First-principles data

We ran r2SCAN+rVV10 on CrB-type YGe(100) surface (film 6.4 angstroms in thickness) and found that its workfunction is 3.95 eV.

When the (001) surface of Nb5Se4 in I4/m (6.8 Å film) is calculated with DFT-PBEsol, the workfunction is 4.00 eV.

When the (100) surface of CaTi2Ir2 in I4/mmm (4.2 Å film) is calculated with DFT-HSE06, the workfunction is 3.27 eV.

We ran DFT-PBEsol on tetragonal Hf4NiSn(101) surface in P4/mcc (film 6.3 angstroms in thickness) and found that its workfunction is 3.84 eV.

We ran DFT-PBEsol on rhombohedral TaW6(10-10) surface in R-3 (film 3.4 angstroms in thickness) and found that its workfunction is 4.70 eV.

When trigonal TiTaC(11-20) surface in P3m1 (film 4.6 angstroms in thickness) is calculated with DFT-r2SCAN, the workfunction is 3.59 eV.

We ran GAM on tetragonal Zr4TiZn(101) surface in P4/mmm (film 6.0 angstroms in thickness) and found that its workfunction is 3.34 eV.

When tetragonal TiRu5Si4(110) surface in P4/mmm (film 8.3 angstroms in thickness) is calculated with DFT-PBEsol, the workfunction is 4.86 eV.

When tetragonal YRhBi2(100) surface in P4/nmm (film 9.0 angstroms in thickness) is calculated with BEEF-vdW, the workfunction is 4.01 eV.

We ran DFT-PBEsol on a (001) thin film of La3Pt3P2 (around 8 Å in thickness, indices relative to the ordered structure's axes, outermost Pt exchanged for Au) and found that its workfunction is 3.91 eV.

When a (010) thin film of V3W3Cr2 (film thickness ca. 8 Å, Miller indices {110} in the underlying tetragonal lattice, Mo substitution at the outermost V positions) is calculated with EV93, the workfunction is 4.24 eV.

We ran vdW-DF-cx on a (110) thin film of CaScZnGa (~7 Å thick, outermost Ca replaced by La) and found that its workfunction is 3.43 eV.

We ran WC on tetragonal SrCuGa2Al(100) surface in I-4m2 (film 10.5 angstroms in thickness) and found that its workfunction is 3.70 eV.

When the (100) surface of SrZn2Ge2 in P4/nmm (4.3 Å film) is calculated with rev-vdW-DF2, the workfunction is 3.91 eV.

We ran HSE12 on rhombohedral VTa2NbC4(11-20) surface in R-3m (film 7.7 angstroms in thickness) and found that its workfunction is 3.85 eV.

We ran HISS on orthorhombic Sc2ZnN(001) surface in Cmcm (film 4.4 angstroms in thickness) and found that its workfunction is 2.81 eV.

When the (100) surface of Ti3GaC in P4/mbm (5.8 Å film) is calculated with HISS, the workfunction is 2.58 eV.

We ran r2SCAN+SOC on tetragonal Ta5W4Cu(101) surface in P4/mmm (film 12.6 angstroms in thickness) and found that its workfunction is 3.94 eV.

When hexagonal Y3MnAl3Ge2(10-10) surface in P-62m (film 17.9 angstroms in thickness) is calculated with DFT-PBEsol (remark: not the ground state), the workfunction is 3.18 eV.

When the (100) surface of Ca2ScCu9 in C2/m (8.2 Å film) is calculated with vdW-DF2, the workfunction is 3.58 eV.

We ran vdW-DF2 on the (10-11) surface of Sr4HgPb2 in R-3m (9.6 Å film) and found that its workfunction is 3.28 eV.

We ran DFT-HSE06 on an isolated sheet of NbTe2 (remark: doubtful: this k-mesh is coarse for a metal) and found that its workfunction is 5.14 eV.

We ran DFT-HSE06 on the (110) surface of Fr3Bi in Fm-3m (9.9 Å film) (remark: doubtful: this k-mesh is coarse for a metal) and found that its workfunction is 2.48 eV.

We ran r2SCAN+rVV10 on tetragonal LaRh2SbAs(100) surface in P4/nmm (film 8.8 angstroms in thickness) and found that its workfunction is 4.06 eV.